DFT results

When ZrTa2C3 (Immm) is calculated with LDA, the DOS within ~0.2 eV of E_F is 0.296 states/eV per atom.

We ran PBE on AlZnCuFe (P4mm) (at p = 8 GPa) and found that its DOS within ~0.2 eV of E_F is 0.526 states/eV per atom, its average Fermi velocity is 3.641 10⁵ m/s, its spin polarisation near the Fermi level is -29.66 % and its highest spin moment of any atom is 2.024 Bohr magnetons.

When Al4NiPt3 (R3) (-1.5% [11-20] uniaxial strain) is calculated with PBE (remark: doubtful), the DOS within ~0.2 eV of E_F is 0.204 states/eV per atom.

We ran WC on YbSi (Cmcm) (+1.6% uniaxial strain along [100], other dimensions held) (remark: doubtful: the average over energy may be far from the value at the Fermi level itself, and can even change the other way) and found that its DOS within ~0.2 eV of E_F is 2.902 states/eV per atom.

We ran PBE+D3 on ordered Si2.5Ge0.5C2 (Cm) and found that its DOS within ~0.2 eV of E_F is 0.105 states/eV per atom.

We ran LDA on AuCu3-type Sn3Y (Pm-3m) (-3.6% [111] uniaxial strain, lateral dimensions fixed) (remark: doubtful) and found that its DOS within ~0.2 eV of E_F is 0.475 states/eV per atom.

We ran PBEsol on D022 NbAl3 (I4/mmm) and found that its DOS within ~0.2 eV of E_F is 0.133 states/eV per atom, its arithmetic mean of the Voigt and Reuss shear moduli is 110.8 GPa, its E_VRH is 260.4 GPa, its elastic tensor component C11 is 258.4 GPa, its elastic tensor component C12 is 101.2 GPa and its elastic tensor component C13 is 50.41 GPa.

We ran PBEsol on CoFe (P4/nmm) and found that its DOS within ~0.2 eV of E_F is 0.798 states/eV per atom, its average Fermi velocity is 3.725 10⁵ m/s, its spin polarisation near the Fermi level is -25.05 %, its highest spin moment of any atom is 2.363 Bohr magnetons, its orientationally averaged unscreened plasma frequency is 6.115 eV and its ħω_p,ab is 6.456 eV. Measurements on CoFe (Pm-3m) find an ordered moment of 2.9 μB (for Fe, ordered alloy, neutron diffraction and magnetometer).

We ran r²SCAN on α-WP2 (+2% equibiaxial strain in (100)) and found that its DOS within ~0.2 eV of E_F is 0.242 states/eV per atom.

When Ni5PtFe2 (P4/mmm) is calculated with PBE, the DOS within ~0.2 eV of E_F is 0.740 states/eV per atom, the spin polarisation near the Fermi level is -60.19 % and the highest spin moment of any atom is 3.026 Bohr magnetons.

We ran PBEsol on PtHfSe2Te2 (P2/m) (at p = 1.5 GPa) (remark: doubtful) and found that its DOS within ~0.2 eV of E_F is 0.319 states/eV per atom.

When FeBiI (Pmn21) is calculated with PBE (remark: doubtful: the average over energy may be far from the value at the Fermi level itself, and can even change the other way), the DOS within ~0.2 eV of E_F is 0.587 states/eV per atom and the spin polarisation near the Fermi level is -43.12 %.

When ordered Ta0.5Nb0.5C (P-6m2) is calculated with WC (remark: doubtful), the DOS within ~0.2 eV of E_F is 0.208 states/eV per atom.

When CoRh (Pm-3m) is calculated with r²SCAN, the DOS within ~0.2 eV of E_F is 0.650 states/eV per atom, the average Fermi velocity is 5.406 10⁵ m/s, the spin polarisation near the Fermi level is -75.36 % and the highest spin moment of any atom is 2.246 Bohr magnetons.

We ran WC on Sn4Cu3Au (P2/m) (+1.5% biaxial strain parallel to (001), zero out-of-plane strain) and found that its DOS within ~0.2 eV of E_F is 0.334 states/eV per atom.

When GaCr2AuO4 (C2/m) is calculated with PBE (remark: not the ground state), the DOS within ~0.2 eV of E_F is 0.185 states/eV per atom, the spin polarisation near the Fermi level is 27.37 % and the highest spin moment of any atom is 2.331 Bohr magnetons.

When In3Au2Sb (R3m) is calculated with PW91, the DOS within ~0.2 eV of E_F is 0.371 states/eV per atom.

We ran RPBE on MoZrO6 (Pmm2) (-1% equibiaxial strain in (100)) and found that its DOS within ~0.2 eV of E_F is 0.966 states/eV per atom.

We ran r²SCAN on ZnGeTe2 (P4/mmm) (constrained to the ZnCdTe2 lattice) and found that its DOS within ~0.2 eV of E_F is 0.217 states/eV per atom and its average Fermi velocity is 5.865 10⁵ m/s.

When Ti2V2Si3Ni (Pm) is calculated with r²SCAN, the DOS within ~0.2 eV of E_F is 0.682 states/eV per atom.

We ran r²SCAN on HfZr2Se6 (I4/mmm) (at p = 6 GPa) and found that its DOS within ~0.2 eV of E_F is 0.268 states/eV per atom.

When Al7Ni (I4/mmm) (+3.6% equibiaxial strain in (001)) is calculated with r²SCAN, the DOS within ~0.2 eV of E_F is 0.320 states/eV per atom and the mean in-plane stress σ_∥ (positive = tensile) is 7.445 GPa.

We ran PBEsol on RuZrSr2O6 (I4/m) (+1.2% [100] uniaxial strain) and found that its DOS within ~0.2 eV of E_F is 0.259 states/eV per atom, its spin polarisation near the Fermi level is -94.00 %, its highest spin moment of any atom is 1.062 Bohr magnetons, its total energy per atom referenced to zero strain is 1.027 meV/atom and its axial stress under uniaxial loading (tensile positive) is 2.261 GPa.

When WReTe4 (P-6m2) (at 1.5 GPa) is calculated with LDA, the DOS within ~0.2 eV of E_F is 0.625 states/eV per atom.